First-principles data

formula	system	theory	remark	result
inward migration of nitrogen at the stepped (211) surface of iridium	1.4 × 10¹⁴ N atoms/cm², from the preferred adsorption site to the preferred site up to 2.15 Å below the surface	RPBE + harmonic transition-state theory on rescaled rev-vdW-DF2 geometries and vibrations	-	log10 of the rate constant in s⁻¹ (200 °C) -13.6; log10 of the rate constant in s⁻¹ (300 °C) -9.0; log10 of the rate constant in s⁻¹ (400 °C) -5.8
isolated slab of 10 cation layers cleaved from bulk rutile TiO2 (P42/mnm) along the (001) plane	2 by 2 cell, each surface having taken up 2 NH3 for every 84 Å²	r2SCAN+rVV10	not checked against measurements	surface energy (mean of both faces, relative to the crystal and free NH3 at 0 K) 1.17 J/m2